Calculated properties

| Formula | Functional | Remark | Result |
|---|---|---|---|
| one Ag atom on free-standing pristine monolayer h-BN, at 2% biaxial tension | RPBE on r2SCAN+rVV10 geometries | the same calculation in r2SCAN+rVV10 missed its lab check | binding energy at the most stable site, relative to the free atom (positive = bound) -0.21 eV; penetration transition-state energy vs. free atom 8.97 eV |
| one Ru atom on free-standing graphene with a single C vacancy, at 6% biaxial tension | HSE06+rVV10 on r2SCAN+rVV10 geometries | the same calculation in r2SCAN+rVV10 missed its lab check | binding energy at the most stable site, relative to the free atom (positive = bound) 9.30 eV; penetration transition-state energy vs. free atom -7.88 eV; energy change from an adatom on the pristine sheet to the most stable site -7.17 eV; transition-state energy of through-layer migration, adatom on the pristine layer as reference -5.74 eV |